DFT (PBEsol) predicts that CuBaGaF6 (space group P312, No. 149) has a calculated Eg (direct) of 0.521 eV.